Calculated properties

| Crystal | Symmetry | System | Method | Lowest optical phonon at the zone centre (negative if imaginary) [cm⁻¹] |
|---|---|---|---|---|
| FeNi₃S₈ | R-3, No. 148 | - | MACE-MPA-0 (machine-learned potential) | 129.0 |
| GaSbSeTe2 | - | sheet | MACE-MPA-0 (machine-learned potential) | -42.76 |
| cuprite (Cu₂O) | - | +0.8% biaxial strain in the (110) plane | PET-MAD-S 1.6 (machine-learned potential) | 63.46 |
| TiNbN₂ | C2/m, No. 12 | - | MACE-MPA-0 (machine-learned potential) | 88.44 |